DFT results

We ran TASK on Na3Li3ZnNi2O6 (P31m, no. 157) and found that its electronic DOS in a window of about ±0.4 eV centered on the Fermi energy is 0.170 states/eV per atom, its degree of spin polarisation around E_F is -100 % and its maximum spin magnetic moment on a single atom is 1.571 Bohr magnetons.
When LaY2O4I (P4/mmm, no. 123) is calculated with SevenNet-l3i5 (machine-learned potential), the volume per atom is 19.8 Å3/atom.